cubic vacancy-ordered double perovskite Rb2SnI6
functional: PBE
E_form: -1.13 eV atom⁻¹